Calculated properties

1. the reaction AlCpCl* → Al(Cp)* + Cl* on Al/Cu-terminated θ-CuAl2(101): rev-vdW-DF2 Al-Cl bond length in the transition state (breaking bond) 3.06 Å, magnitude of the TS imaginary frequency with the slab atoms held fixed 50 cm-1, net adsorbate charge at the transition state from Bader analysis -0.19 e, ΔZPE‡ (forward) 0.01 eV